DFT results

With DFT (r2SCAN), we obtain for orthorhombic NaAuS [Cmcm] a lowest zone-center optical phonon frequency (negative if imaginary) of 38.17 cm-1, a mean phonon thermal conductivity κ_ph at a temperature of 300 K of 1.338 W m⁻¹ K⁻¹ and a mean phonon thermal conductivity κ_ph at 300 K, excluding phonon-isotope scattering of 1.341 W m⁻¹ K⁻¹.
Calculations on monoclinic Cu2Ga2TeSe3 [C2] with DFT-PBEsol yield a formation energy per atom of -0.39 eV atom⁻¹.